DFT results

Ga2AlAsTe3 (#8), (0 1 0) surface, 4.1 Å thick layer
functional: PET-OMat-S (machine-learned potential)
γ_surf: 0.26 J/m2

Mg2HgZnTe4 (#6), Bi(Te) defect (next to 1 Hg, 1 Mg and 2 Zn), substitution level 1/16
functional: PET-OMat-S (machine-learned potential)
ΔE_sub: 1.48 eV

PdAg4Zn5 (#123), (1 1 0) surface, 8.8 Å thick layer
functional: r²SCAN
γ_surf: 1.03 J/m2

Mg2Zn2S3Te (Cm), (010) surface, 4.0 Å film
functional: PBEsol
CBM depth below vacuum: 3.16 eV

MnFeGa (#107), (1 1 0) surface, 7.3 Å thick layer
functional: PBEsol
remark: doubtful
average nearest-neighbour interatomic distance: 2.375 Å
film thickness t from the outermost nuclear positions: 6.061 Å
shortest interatomic distance d_min: 2.315 Å

Mg3PdCu (Cmcm), (100) surface, 6.7 Å film
functional: rev-vdW-DF2
remark: doubtful
density of states N(E) averaged over approximately EF ± 0.2 eV: 0.369 states/eV per atom

Pt3Sn4 (#166), Pb(Sn) defect (7-fold site), doped with 6.25% lead
functional: r²SCAN
a-axis length: 4.305 Å
lattice parameter c: 28.04 Å
avg. dopant–NN distance (7 neighbors): 2.950 Å
volume change per atom: 0.806 %

Hf5Si3 (P63/mcm), Sn substituting for Si, 1 in 18
functional: vdW-DF3-opt1
remark: doubtful: it includes the strain energy of another functional's geometry
ΔE_sub: 1.10 eV